AuIn2Sn2 (I4mm, #107) / DFT-PBEsol / elastic-constant Debye temperature TD 107.7 K
In2AlGaSb3As (Amm2) / PET-OMat-S+D3(BJ) (machine-learned potential) / elastic-constant Debye temperature TD 227.1 K
Cs3IBr2 (P-6m2, #187) / PBEsol+D3(BJ) / elastic-constant Debye temperature TD 98.52 K
Ni3Zn (Pm-3m, #221), in the unit cell of Ni3Si / DFT (LDA) / elastic-constant Debye temperature TD 466.5 K
Ge7Sn (Cm, #8) / MACE-MPA-0 (machine-learned potential) / elastic-constant Debye temperature TD 302.2 K
CuAu-type InGaAs2 / DFT-r2SCAN / elastic-constant Debye temperature TD 291.6 K
2H-GaAs / PBE+D4 / elastic-constant Debye temperature TD 329.6 K; vs experiment: GaAs (zincblende, F-43m): Debye temperature = 340 K
wurtzite AlN (P6_3mc, #186) / DFT-r2SCAN / elastic-constant Debye temperature TD 967.0 K; vs experiment: Debye temperature = 1150 K (298 K)
Zn2SeTe (P3m1) / DFT-PBE / elastic-constant Debye temperature TD 213.9 K
Lu2Si3N4O3 (P-421m) / DFT-r2SCAN / elastic-constant Debye temperature TD 581.0 K
omega-Ti / PET-OMAD-S (machine-learned potential) / elastic-constant Debye temperature TD 426.7 K; vs experiment: Ti (P63/mmc): Debye temperature = 430 K (approximate value)
CuAl3 (P4/mmm, #123) / PET-OMAD-S (machine-learned potential) / elastic-constant Debye temperature TD 418.4 K